Ag<sub>3</sub>Au<sub>2</sub>Sc<sub>2</sub> (space group C2/m) was studied in PET-MAD-S 1.6 (machine-learned potential), where its volume equals 18.2 Å³/atom.